monoclinic GeNb2Si3Ta2 (space group Pm), -1.5% biaxial strain in the (001) plane by DFT (PBEsol) => largest Ta–ligand distance in the first coordination shell 3.180 angstrom, strain component in the direction normal to (001) 1.635 %
monoclinic N6Nb3Ta2Zr (space group C2/m), at 8 GPa by DFT (PBE) => largest Ta–ligand distance in the first coordination shell 2.182 angstrom, volume strain ε_V -2.645 %